Calculated properties

When BiCuO2 (No. 166) is calculated with r²SCAN+U, the ρ is 7.34 g cm⁻³ and the energy relative to the most stable decomposition products is 129 meV per atom.
We ran DFT (r2SCAN) on Ca7YPd8 (No. 221) and found that its heat of formation is -0.70 eV/atom.
When HfGeS3 (Pnma) is calculated with DFT (r2SCAN), the compression modulus is 20 GPa.
We ran r²SCAN+DMFT at 600 K with a fixed double counting on Ti7MnFe16Si8 (No. 107) and found that its change in resistivity ρ on lowering the assumed scattering rate from Γ to Γ/10 is 30 %, its paramagnetic PF (DMFT, 600 K) is 2.1 μW/(cm K²) and its paramagnetic DMFT electronic thermal conductivity at 600 K is 0.5 W/(m·K).